First-principles data

[transition-state theory on rev-vdW-DF2//r2SCAN+rVV10] W(110) (clean surface), reaction HfCp(NMe2)3 → C11H22HfN3* + H* (by C-H scission; HfCp(NMe2)3 = (cyclopentadienyl)tris(dimethylamido)hafnium) at a full inhibitor layer of 1-hexyne (bound by BuCCH → C6H9* + ½ H2; 5.4 per nm²), less one molecule per cell,, surface cell area 1.48 nm², p = 10 Pa (remark: not checked against measurements; a product has no bond to the surface, and might desorb; an unconfirmed saddle; with estimated vibrations): log10 of the net turnover frequency in s⁻¹ at 150 °C, neglecting competing reactions = -31.6, log10 of the net turnover frequency in s⁻¹ at 250 °C, neglecting competing reactions = -27.0, log10 of the net turnover frequency in s⁻¹ at 350 °C, neglecting competing reactions = -23.7
[transition-state theory on r2SCAN+rVV10] TiN(111) covered by a complete O layer continuing the N sublattice, with H on one third of the O atoms, reaction O-H* + Mo(cht)(CO)3 → O-Mo(CO)3(cht·H)* (Mo(cht)(CO)3 = tricarbonyl(cycloheptatriene)molybdenum), surface cell area 0.93 nm², p = 10 Pa (remark: this method missed its lab check on sticking probabilities; a higher saddle may lie on the way; a lower path may exist; a structure isn't fully relaxed; crowded by its periodic images; the product can fall back, so it assumes a further step that takes 1 s; with estimated vibrations): log10 of the net turnover frequency in s⁻¹ at 150 °C, neglecting competing reactions = -6.7, log10 of the net turnover frequency in s⁻¹ at 250 °C, neglecting competing reactions = -8.1, log10 of the net turnover frequency in s⁻¹ at 350 °C, neglecting competing reactions = -9.1, log10 of the net turnover frequency in s⁻¹ at 450 °C, neglecting competing reactions = -9.7
[transition-state theory on HSE06-D3(BJ)//r2SCAN+rVV10] OH-terminated amorphous HfO2 (6.7 OH nm⁻²), reaction O-H* + MoCl5 → O-MoCl4* + HCl at a full inhibitor layer of aniline (bound by aniline + OH* → C6H6N* + H2O; 4.2 per nm²), less one molecule per cell,, surface cell area 1.19 nm², p = 10 Pa (remark: not checked against measurements; one patch of a glass that a learned potential made; other bonds change too; with estimated vibrations): log10 of the net turnover frequency in s⁻¹ at 250 °C, neglecting competing reactions = 4.1, log10 of the net turnover frequency in s⁻¹ at 400 °C, neglecting competing reactions = 4.1, log10 of the net turnover frequency in s⁻¹ at 550 °C, neglecting competing reactions = 4.0
[transition-state theory on HSE06-D3(BJ)//r2SCAN+rVV10] OH-terminated amorphous SiO2 (4.1 OH nm⁻²), reaction [CHO2]* + HfCl4 → Cl* + [CHO2]HfCl3 at a full inhibitor layer of HCOOH (bound by HCOOH + OH* → CHO2* + H2O; 4.1 per nm²), surface cell area 1.45 nm², p = 10 Pa (remark: not checked against measurements; from a constrained structure, not a true saddle; one patch of a glass that a learned potential made; the slab has a lower form; with estimated vibrations): log10 of the net turnover frequency in s⁻¹ at 150 °C, neglecting competing reactions = -3.9, log10 of the net turnover frequency in s⁻¹ at 250 °C, neglecting competing reactions = -2.1, log10 of the net turnover frequency in s⁻¹ at 350 °C, neglecting competing reactions = -1.9
[transition-state theory on rev-vdW-DF2//r2SCAN+rVV10] Si(100)-2×1:Cl, with a single Cl on every dimer atom, reaction Cl* + PH3 → PH2* + HCl, surface cell area 1.18 nm², p = 10 Pa (remark: this method missed its lab check on sticking probabilities): log10 of the net turnover frequency in s⁻¹ at 150 °C, neglecting competing reactions = -8.3, log10 of the net turnover frequency in s⁻¹ at 250 °C, neglecting competing reactions = -6.6, log10 of the net turnover frequency in s⁻¹ at 350 °C, neglecting competing reactions = -5.3, log10 of the net turnover frequency in s⁻¹ at 450 °C, neglecting competing reactions = -4.4
[transition-state theory on r2SCAN+rVV10] Cu(111) (clean surface), reaction [C5H4N]* + Ru(dmbd)(CO)3 → [C5H4N]Ru(dmbd)(CO)2* + CO (Ru(dmbd)(CO)3 = tricarbonyl(2,3-dimethylbutadiene)ruthenium) at a full inhibitor layer of pyridine (bound by pyridine → C5H4N* + ½ H2; 4.7 per nm²), surface cell area 1.48 nm², p = 10 Pa (remark: not checked against measurements; from a constrained structure, not a true saddle; the final products' energy is unknown; with estimated vibrations): log10 of the net turnover frequency in s⁻¹ at 150 °C, neglecting competing reactions = -35.9, log10 of the net turnover frequency in s⁻¹ at 250 °C, neglecting competing reactions = -29.7, log10 of the net turnover frequency in s⁻¹ at 350 °C, neglecting competing reactions = -25.5
[transition-state theory on r2SCAN+rVV10] bare Ru(0001), reaction HfCl4 → HfCl3* + Cl* at a full inhibitor layer of HCOOH (bound by HCOOH → CHO2* + ½ H2; 7.6 per nm²), less one molecule per cell,, 1.57 nm² cell, gas at 10 Pa (remark: not checked against measurements; a lower path may exist; from a constrained structure, not a true saddle; the inhibitors move aside, over an unknown barrier; the product can fall back, so it assumes a further step that takes 1 s; the top may be a constrained point on the way into the layer; with estimated vibrations): log10 of the net turnover frequency in s⁻¹ at 150 °C, neglecting competing reactions = -16.3, log10 of the net turnover frequency in s⁻¹ at 250 °C, neglecting competing reactions = -13.2, log10 of the net turnover frequency in s⁻¹ at 350 °C, neglecting competing reactions = -11.1
[transition-state theory on HSE06-D3(BJ)//r2SCAN+rVV10] amorphous MoO3 with 4.1 OH per nm² (a model of molybdenum's native oxide), reaction O-H* + MoCl5 → O-MoCl4* + HCl at a full inhibitor layer of ethanol (bound by EtOH + OH* → C2H5O* + H2O; 3.4 per nm²), less one molecule per cell,, 1.46 nm² cell, gas at 10 Pa (remark: not checked against measurements; a structure isn't fully relaxed; from a constrained structure, not a true saddle; its electronic state is in doubt; one patch of a glass that a learned potential made; the separated products may be too high; the top may be a constrained point on the way into the layer; with estimated vibrations): log10 of the net turnover frequency in s⁻¹ at 250 °C, neglecting competing reactions = 4.1, log10 of the net turnover frequency in s⁻¹ at 400 °C, neglecting competing reactions = 3.6, log10 of the net turnover frequency in s⁻¹ at 550 °C, neglecting competing reactions = 2.9
[transition-state theory on optB88-vdW//r2SCAN+rVV10] amorphous WO3 with 4.1 OH per nm² (a model of tungsten's native oxide), reaction O-[C3H9Si]* + HfCl4 → O-HfCl3* + [C3H9Si]Cl at a full inhibitor layer of (dimethylamino)trimethylsilane (bound by SiMe3(NMe2) + H* → SiC3H9* + C2H7N; 2.7 per nm²), 1.46 nm² cell, gas at 10 Pa (remark: not checked against measurements; from a constrained structure, not a true saddle; one patch of a glass that a learned potential made; with estimated vibrations): log10 of the net turnover frequency in s⁻¹ at 150 °C, neglecting competing reactions = -20.4, log10 of the net turnover frequency in s⁻¹ at 250 °C, neglecting competing reactions = -16.7, log10 of the net turnover frequency in s⁻¹ at 350 °C, neglecting competing reactions = -14.1
[transition-state theory on rev-vdW-DF2//r2SCAN+rVV10] hydroxylated monoclinic ZrO2(-111) with 4.5 bridging OH nm⁻², reaction O-H* + HfI4 → O-HfI3* + HI, surface cell area 1.33 nm², p = 10 Pa (remark: this method missed its lab check on sticking probabilities; a lower path may exist; includes a rearrangement of the surface; other bonds change too): log10 of the net turnover frequency in s⁻¹ at 150 °C, neglecting competing reactions = 0.1, log10 of the net turnover frequency in s⁻¹ at 250 °C, neglecting competing reactions = 2.8, log10 of the net turnover frequency in s⁻¹ at 350 °C, neglecting competing reactions = 3.8, log10 of the net turnover frequency in s⁻¹ at 450 °C, neglecting competing reactions = 3.9
[transition-state theory on rev-vdW-DF2//r2SCAN+rVV10] Pt(111) (clean surface), reaction Hf(OtBu)4 → C16H35HfO4* + H* (by C-H scission; Hf(OtBu)4 = tetrakis(tert-butoxo)hafnium), surface cell area 1.67 nm², p = 10 Pa (remark: this method missed its lab check on sticking probabilities; assumes that the H is carried off; its electronic state is in doubt): log10 of the net turnover frequency in s⁻¹ at 150 °C, neglecting competing reactions = 4.1, log10 of the net turnover frequency in s⁻¹ at 250 °C, neglecting competing reactions = 4.0, log10 of the net turnover frequency in s⁻¹ at 350 °C, neglecting competing reactions = 4.0, log10 of the net turnover frequency in s⁻¹ at 450 °C, neglecting competing reactions = 3.7
[transition-state theory on rev-vdW-DF2//r2SCAN+rVV10] bare Mo(110), reaction Mo(PhEt)2 → C16H19Mo* + H* (by C-H scission; Mo(PhEt)2 = bis(ethylbenzene)molybdenum) at a full inhibitor layer of aniline (bound by aniline → C6H6N* + ½ H2; 2.6 per nm²), less one molecule per cell,, 1.54 nm² cell, gas at 10 Pa (remark: not checked against measurements; a spectator ligand has slipped on or left its metal; a structure isn't fully relaxed; with estimated vibrations): log10 of the net turnover frequency in s⁻¹ at 150 °C, neglecting competing reactions = 4.2, log10 of the net turnover frequency in s⁻¹ at 250 °C, neglecting competing reactions = 4.1, log10 of the net turnover frequency in s⁻¹ at 350 °C, neglecting competing reactions = 4.1
[transition-state theory on optB88-vdW//r2SCAN+rVV10] a-Si3N4 with 4.3 NH2/nm² and 4.3 NH/nm², reaction MoOF4 → MoOF3* + F* at a full inhibitor layer of acetic acid (bound by AcOH + NH2* → C2H3O2* + NH3; 4.3 per nm²), less one molecule per cell,, surface cell area 1.16 nm², p = 10 Pa (remark: not checked against measurements; from a constrained structure, not a true saddle; its edge-sharing tetrahedra may be unusually reactive; one patch of a glass that a learned potential made; other bonds change too; the product can fall back, so it assumes a further step that takes 1 s; the slab has a lower form; the true top may be higher; with estimated vibrations): log10 of the net turnover frequency in s⁻¹ at 250 °C, neglecting competing reactions = 1.1, log10 of the net turnover frequency in s⁻¹ at 400 °C, neglecting competing reactions = -1.7, log10 of the net turnover frequency in s⁻¹ at 550 °C, neglecting competing reactions = -3.7
[transition-state theory on HSE06-D3(BJ)//r2SCAN+rVV10] OH-terminated amorphous Al2O3 (7.2 OH nm⁻²), reaction [C4H9O3P]H* + HfCl4 → [C4H9O3P]HfCl3* + HCl at a full inhibitor layer of butylphosphonic acid (bound by BuPO3H2 + OH* → PC4H10O3* + H2O; 5.4 per nm²), surface cell area 1.11 nm², p = 10 Pa (remark: not checked against measurements; a product has no bond to the surface, and might desorb; from a constrained structure, not a true saddle; one patch of a glass that a learned potential made; other bonds change too; the reference layer relaxed to a lower form; the slab has a lower form; the top may be a constrained point on the way into the layer; with estimated vibrations): log10 of the net turnover frequency in s⁻¹ at 150 °C, neglecting competing reactions = -4.7, log10 of the net turnover frequency in s⁻¹ at 250 °C, neglecting competing reactions = -3.9, log10 of the net turnover frequency in s⁻¹ at 350 °C, neglecting competing reactions = -3.2
[transition-state theory on r2SCAN+rVV10] Cu2O(100) with 5.6 bridging OH per nm² (a model of copper's native oxide), reaction Hf(NMe2)4 → Hf(NMe2)3* + NMe2* (Hf(NMe2)4 = tetrakis(dimethylamido)hafnium) at a full inhibitor layer of bis(dimethylamino)dimethylsilane (bound by SiMe2(NMe2)2 + H* → SiC4H12N* + C2H7N; 1.4 per nm²), less one molecule per cell,, 1.43 nm² cell, gas at 10 Pa (remark: not checked against measurements; from a constrained structure, not a true saddle; in the adsorbed product the ligand only bridges to the surface; the product can fall back, so it assumes a further step that takes 1 s; with estimated vibrations): log10 of the net turnover frequency in s⁻¹ at 150 °C, neglecting competing reactions = -1.6, log10 of the net turnover frequency in s⁻¹ at 250 °C, neglecting competing reactions = -4.8, log10 of the net turnover frequency in s⁻¹ at 350 °C, neglecting competing reactions = -7.0
[transition-state theory on rev-vdW-DF2//r2SCAN+rVV10] Co(0001) (clean surface), reaction Ru(tmm)(CO)3 → C7H5O3Ru* + H* (by C-H scission; Ru(tmm)(CO)3 = tricarbonyl(trimethylenemethane)ruthenium), surface cell area 0.84 nm², p = 10 Pa (remark: this method missed its lab check on sticking probabilities; assumes that the H is carried off; the adsorbed molecule has a nearly broken bond; with estimated vibrations): log10 of the net turnover frequency in s⁻¹ at 150 °C, neglecting competing reactions = 4.2, log10 of the net turnover frequency in s⁻¹ at 250 °C, neglecting competing reactions = 4.2, log10 of the net turnover frequency in s⁻¹ at 350 °C, neglecting competing reactions = 4.1, log10 of the net turnover frequency in s⁻¹ at 450 °C, neglecting competing reactions = 4.1
[transition-state theory on rev-vdW-DF2//r2SCAN+rVV10] wurtzite CoO(0001) with 5.7 bridging OH per nm² (a model of native cobalt oxide), reaction C6H6N* + H2O → aniline + OH* at a full inhibitor layer of aniline (bound by aniline + OH* → C6H6N* + H2O; 3.6 per nm²), surface cell area 1.40 nm², p = 10 Pa (remark: r2SCAN+rVV10 missed its lab check on layers' densities and losses; includes a rearrangement of the surface; this method nearly closes the oxide's gap): log10 of the net turnover frequency in s⁻¹ at 150 °C, neglecting competing reactions = 1.9, log10 of the net turnover frequency in s⁻¹ at 250 °C, neglecting competing reactions = 2.7, log10 of the net turnover frequency in s⁻¹ at 350 °C, neglecting competing reactions = 3.3, log10 of the net turnover frequency in s⁻¹ at 450 °C, neglecting competing reactions = 3.5
[transition-state theory on rev-vdW-DF2//r2SCAN+rVV10] amorphous Si2N2O slab bearing NH2 (1.7 nm⁻²), OH (3.4 nm⁻²) and NH (3.4 nm⁻²), reaction O-H* + SnCl4 → O-SnCl3* + HCl, surface cell area 1.18 nm², p = 10 Pa (remark: this method missed its lab check on sticking probabilities; its edge-sharing tetrahedra may be unusually reactive; one patch of a glass that a learned potential made; the slab has a lower form; with estimated vibrations): log10 of the net turnover frequency in s⁻¹ at 150 °C, neglecting competing reactions = 1.0, log10 of the net turnover frequency in s⁻¹ at 250 °C, neglecting competing reactions = 0.4, log10 of the net turnover frequency in s⁻¹ at 350 °C, neglecting competing reactions = 0.1, log10 of the net turnover frequency in s⁻¹ at 450 °C, neglecting competing reactions = -0.2